{"formula": "a-InGaZnO4 (cooling rate 270 K/ps)", "case": "Ga atom (bonded to 4 O; 3.08 Å from the defect) (the higher in coupling of 2 such) at an O vacancy holding two H (charge 0; as two H on metals; the missing O was bonded to 2 In and 2 Ga; nearest metals Ga at 1.8 Å, In at 2.1 Å, Ga at 2.4 Å, In at 2.5 Å and In at 3.6 Å)", "xc": "LAK on r2SCAN geometries", "remark": "such values missed their lab check; a learned potential made the glass", "quadrupole coupling C_Q of ⁷¹Ga [MHz]": 15.6}